Calculated properties

compound, symmetry, case, method, result
Ca3InP3, Pnma, Mg on In's site, HSE06, acceptor ionization energy (0/1-) 0.02 eV; (0/1-) charge transition level below the CBM 1.66 eV
Sr2MnMoO6 (strontium manganese molybdenum oxide), #14, "(001)-oriented surface, terminated by 2 O over MnMo, from the bulk band edges", HSE06, conduction band minimum below the vacuum level 3.61 eV